Q: What does r²SCAN give for a neutral missing nickel atom (next to 5 Ni and 7 Pt) in Ni5Pt7 (space group P2/m) (24-site supercell, μ_Pt at the Pt-rich limit)?
A: The formation energy is 1.1 eV.